Simulation summary

Within HSE06 on r²SCAN geometries, InAlP$_{2}$ (P-4m2) at a substitutional Zn doping level of 1.4×10²¹/cm³ (12.5% of Al positions) (ordered alloy, periodic array of neutral dopants, at the undoped r2SCAN lattice, no spin-orbit coupling) (remark: not checked against measurements) is found to have a number of free holes per dopant of 1 and a theoretical band gap of the undoped host of 2.265 eV. Within LAK on r²SCAN geometries, V-doped SiGe (F-43m, 7.3×10²⁰ cm⁻³, 3.12% of Si sites substituted) (ordered alloy, periodic array of neutral dopants, at the undoped r2SCAN lattice, no spin-orbit coupling) (remark: not checked against measurements) is found to have a number of free holes per dopant of 1.